Calculated properties

We ran DFT-PBEsol on the (100) surface of NaMn3O6 (C2/m) (9.4 Å film) and found that its mean nearest-neighbor separation is 1.888 angstrom, its separation of the film's two opposite outermost atomic planes is 9.440 angstrom and its minimum nearest-neighbour distance is 1.748 angstrom.